DFT results

| Crystal | Space group | Case | Method | Remark | Surface energy γ [J m⁻²] |
|---|---|---|---|---|---|
| Y2CuTe | Cmcm | (100) surface, 8.1 Å film | PET-OMat-S (machine-learned potential) | - | 0.85 |
| (100)-oriented HfWO4 surface | P4/nmm, tetragonal | 5.3 Å film | LDA | doubtful: the cells may differ in a second way, such as a distortion that only some of them made, so their differences needn't come from the stated change | 2.17 |